First-principles data

* tetragonal RuNb5 [P4/mmm]: DFT-PBEsol volume 17 Å³/atom
* orthorhombic sodium disulfide [Cmce]: DFT-PBEsol elastic Debye temperature 246.2 K
* trigonal CdHgMg2Te4 [P3m1]: hybrid DFT (HSE06) computed band gap 1.4 eV
* MoFe2B4 [Immm], +2% biaxial strain in the (001) plane: DFT-PBEsol density of states within about 0.2 eV of the Fermi level 0.543 states/eV per atom, spin polarisation near the Fermi level -61.35 %, largest spin moment on one atom 0.712 μB, energy relative to the unstrained cell 12.22 meV/atom, mean in-plane stress, positive in tension 11.80 GPa
* tetragonal PdFeSb [P4/nmm]: DFT-PBEsol (remark: doubtful: two programs disagree under PBEsol) spin polarisation near the Fermi level -29.57 %
* tetragonal Bi3NiRh4Sr2 [P-4m2], using the Sr2Rh4NiSb3 cell parameters: PBEsol+DMFT largest lasting moment of a d shell in the paramagnet 0.367 μB, largest instantaneous moment of a d shell 1.129 μB, mass enhancement of the quasiparticles 1.489
* tetragonal Ir6CrV [P4/mmm]: hybrid DFT (HSE06) computed band gap 0.0 eV
* tetragonal Ti2Sr2P2OF2 [I4/mmm]: SevenNet-0 (machine-learned potential) energy of formation -2.4 eV/atom